mTASK predicts that AcScWO6 in P312 has a hole eff. mass (directional harmonic avg.) of 0.922 m_e. r²SCAN gives Ba3Lu2O7 in I4/mmm an atomic volume of 17 A^3/atom. GGA-PBEsol predicts that TiNi5P in P4/mmm has a single-crystal elastic constant C33 of 299.5 GPa, a single-crystal elastic constant C44 of 88.75 GPa, a ν (Hill average) of 0.332, an aggregate compressional wave velocity VP of 6.419 km s⁻¹, a vt (polycrystal) of 3.220 km s⁻¹ and a Debye temperature from elastic constants of 477.3 K. GGA-PBEsol predicts that silver aluminate in P6_3/mmc (+1% (0001) biaxial strain) has an E_strain of 2.192 meV atom⁻¹ and an avg. in-plane stress (+ = tension) of 3.492 GPa. PET-MAD-S 1.6 (machine-learned potential) predicts that Ca2FeCo3Si2P2 in C2 (remark: without LO-TO splitting) has an ω_max(Γ) of 398 cm-1. GGA-PBEsol gives TaNbV2C2 in P3m1 an enthalpy of formation of -0.5 eV/atom. DFT-LDA gives Ga3AsS2 in Immm an electronic DOS in a window of about ±0.2 eV centered on the Fermi energy of 0.258 states/eV per atom. MACE-MPA-0 (machine-learned potential) gives Sc2ZnO4 in R3m an isotropic shear modulus μ (Hill approximation) of 55.48 GPa, a Young's modulus (Voigt–Reuss–Hill average) of 147.8 GPa, a single-crystal elastic constant C11 of 238.9 GPa, a single-crystal elastic constant C12 of 140.1 GPa, a single-crystal elastic constant C13 of 89.30 GPa and a single-crystal elastic constant C33 of 216.5 GPa. HSE predicts that La2Zn2AsSbO2 in P4mm has a theoretical bandgap energy of 0.9 eV. HSE predicts that Pd5InAs in P4/mmm has an electronic DOS in a window of about ±0.2 eV centered on the Fermi energy of 0.127 states/eV per atom. rev-vdW-DF2 predicts that AuAs in P4/nmm (on the lattice of InAs) (remark: without LO-TO splitting) has an ω_max(Γ) of 158 cm-1. DFT-LDA gives AuInSn in P63mc an enthalpy of formation of -0.2 eV/atom.